Bi2SO6 [Ccce, no. 68] was studied in DFT (LDA), where its electron effective mass equals 0.60 electron masses. ZrRu3B [Pm-3m, no. 221] (fixed TaRu3B cell) was studied in DFT-PBEsol, where its electron-phonon coupling constant λ equals 0.220 and its electrons' mean free path at 300 K equals 15.45 nm. Ba2Sr2SSe3 [Pmmm, no. 47] was studied in WC, where its volume equals 32.0 Å³ per atom. Ga7AlS8 [P3m1, no. 156] ([11-20] axis strained uniaxially by +0.5%) was studied in HSE06+D3(BJ), where its calculated smallest direct gap equals 2.736 eV, its energy relative to the unstrained cell equals 0.187 meV/atom and its uniaxial stress, positive in tension equals 0.573 GPa. LuAuO [P4/nmm, no. 129] was studied in DFT-PBEsol, where its calculated band gap equals 0.00 eV. Within DFT-r2SCAN, K2Rb2SSe [P4mm, no. 99] is found to have a hole mass (harmonic mean over directions) of 2.203 m_e and a median energy of the optical transitions of 5.927 eV. NaLiSrSiO4 [I-4, no. 82] was studied in OFR2, where its formation energy equals -2.60 eV per atom. TaNb4 [R-3m, no. 166] was studied in r²SCAN+rVV10, where its density of states within about 0.2 eV of the Fermi level equals 1.335 states/eV per atom. Hf7Ir [I4/mmm, no. 139] was studied in PET-OMat-S (machine-learned potential), where its bulk modulus equals 119 GPa. Within vdW-DF-C09, delta-yttrium(II) hydride [Fm-3m, no. 225] is found to have a density of states within about 0.4 eV of the Fermi level of 0.226 states/eV per atom. Within r²SCAN+D4, TeS2 (tellurium disulfide) [C2, no. 5] is found to have a volume of 27.5 Å³ per atom. ScMo5 [C2/m] (-0.75% biaxial strain in the (001) plane) was studied in DFT-r2SCAN, where its volume equals 16.1 Å³ per atom. Within DFT-HSE06, ZnPbSn2P3Sb [P1, no. 1] ((100) in-plane biaxial strain of -0.5%) is found to have a calculated smallest direct gap of 1.103 eV. Within DFT-r2SCAN, Cs3PS3 [R3m, no. 160] (remark: without LO-TO splitting) is found to have a highest zone-center phonon of 446 cm⁻¹. Zr2TiSi6 [C222, no. 21] was studied in DFT-PBEsol, where its formation energy equals -0.62 eV per atom. Cu5NiSn2 [I4/mmm, no. 139] was studied in DFT-PBEsol (remark: doubtful), where its energy of mixing from Ni3Sn and Cu3Sn in the Pm-3m structure equals -0.769 meV/atom. L12 Ni3Pd was studied in EAM (force field), where its bulk modulus equals 157 GPa. Within DFT (LDA), Ti4CuAgAl6 [C2/m, no. 12] is found to have a density of states within about 0.4 eV of the Fermi level of 0.547 states/eV per atom. PdIn2 [Fm-3m, no. 225] was studied in PET-OMAD-S (machine-learned potential), where its longitudinal speed of sound in a polycrystal equals 3.539 km/s, its transverse speed of sound in a polycrystal equals 1.526 km/s and its elastic Debye temperature equals 184.8 K. Within DFT (LDA), CaZnIn [I4/mmm, no. 139] is found to have a density of states within about 0.2 eV of the Fermi level of 0.464 states/eV per atom. LaAuIn5 [P4/mmm] was studied in SevenNet-l3i5 (machine-learned potential), where its formation energy equals -0.38 eV per atom. Within PET-OMAD-S+D3(BJ) (machine-learned potential), GaAl4P5 [I-4m2] is found to have a shear modulus (Hill average) of 43.00 GPa, a Young's modulus (Hill average) of 110.8 GPa, an elastic constant C11 of 153.9 GPa, an elastic constant C12 of 39.06 GPa, an elastic constant C13 of 67.98 GPa and an elastic constant C33 of 125.0 GPa. Within DFT-PBEsol, CsNdSe2 [R-3m, no. 166] is found to have a magnetic moment of 0.75 μB per atom. Within DFT-PBEsol, Ba3Sc2O7 [I4/mmm, no. 139] is found to have a lowest optical phonon at the zone centre (negative if imaginary) of 65.63 cm⁻¹. Zr2Pt2Se7Te [P3m1] (+0.5% uniaxial strain along [1-100]) was studied in rVV10, where its lowest optical phonon at the zone centre (negative if imaginary) equals 19.89 cm⁻¹. Within DFT (LDA), Sc4AuAg3 [P4/mmm, no. 123] is found to have a volume of 18.5 Å³ per atom. Within DFT (LDA), Co2Zn2Ge [P-3m1, no. 164] is found to have a volume of 12.8 Å³ per atom. CsAgSe [P4/nmm, no. 129] was studied in r²SCANh, where its calculated band gap equals 1.73 eV. AlInGa2As3Sb [Amm2, no. 38] was studied in DFT-PBEsol, where its longitudinal speed of sound in a polycrystal equals 4.487 km/s, its transverse speed of sound in a polycrystal equals 2.514 km/s and its elastic Debye temperature equals 282.9 K. RbKAuP [P21/m, no. 11] was studied in DFT (LDA), where its formation energy equals -0.53 eV per atom. As2O3 (diarsenic trioxide) [P31c, no. 159] was studied in DFT-r2SCAN (remark: doubtful: two programs disagree under PBEsol), where its lattice constant a equals 7.964 Å. Pd2InGa [Fm-3m, no. 225] was studied in SCAN, where its density of states within about 0.2 eV of the Fermi level equals 0.364 states/eV per atom and its mean Fermi velocity equals 9.342 10⁵ m/s.